Q: What does r²SCAN give for Zr3SiO8 (No. 215) (+3.6% [110] uniaxial strain)?
A: The electron effective mass is 2.78 m_e.